DFT results

GeO8Zr3 (I-42m, no. 121), at p = 1.5 GPa / WC / computed Eg: 4.0 eV
CdPb3Se2Te2 (R-3m, no. 166), +0.75% isotropic strain within the (11-20) plane / DFT (r2SCAN) / effective mass of electrons: 0.17 mₑ
S3Si2 (P-31m, no. 162) / rev-vdW-DF2 / reflectance R at λ = 589 nm: 30.83 % / refractive index at a wavelength of 589 nm: 3.431 / k (589 nm): 0.454 / refractive index at a wavelength of 193 nm: 2.120 / k (193 nm): 2.610
BO2SeY (Cmc21, no. 36) / B1WC / computed minimum direct band gap: 3.877 eV
C4GeHf4Sn (I-4, no. 82) / DFT (LDA) / computed minimum direct band gap: 0.482 eV
S3V (Cmcm, no. 63), in the unit cell of NbS3 / PBEsol+DMFT / maximum dynamically screened moment of a d shell in the paramagnetic state: 0.990 μ_B / highest instantaneous on-site magnetic moment of the d electrons: 1.908 μ_B / quasiparticle mass enhancement: 3.410
Ag2HfSSe2 (C2/m, no. 12) / DFT (PBEsol) / cell volume per atom: 22 Å3/atom
Al4CeGa2Ir (P4/mmm, no. 123) / DFT (r2SCAN) / polycrystalline shear modulus in the Voigt-Reuss-Hill approximation: 62.99 GPa / Hill Young's modulus EH: 157.6 GPa / C11: 190.6 GPa / C12: 60.96 GPa / C13: 68.38 GPa / C33: 173.8 GPa